Simulation summary

| crystal | case | method | remark | result |
|---|---|---|---|---|
| amorphous Ga-Zn oxide (Ga:Zn = 1:1) | O atom (bonded to 2 Ga and 1 Zn; 2.52 Å from the defect) at interstitial H (charge -1; as H on metal; nearest metals Zn at 1.6 Å, Zn at 1.7 Å, Ga at 3.2 Å, Ga at 3.2 Å and Ga at 3.5 Å) | DFT-r2SCAN | such values missed their lab check; a learned potential made the glass; usually not the lowest form at this charge; includes a lasting rearrangement of the glass | oxygen-17 quadrupolar coupling C_Q -3.84 MHz; asymmetry parameter of the nuclear quadrupole interaction 0.26 |
| alpha-Al₂O₃ | vanadium at the aluminum position, charge +2, no free-carrier scattering, 1e20 defects/cm³, averaged over directions | HSE06 (partly with r2SCAN force constants) + T-matrix and Boltzmann transport | the same calculation in r2SCAN missed its lab check on dopants that give free carriers; the defect's scattering is probably a little low | lattice thermal conductivity at 300 K with defect scattering from force-constant changes only 32.6 W/m-K |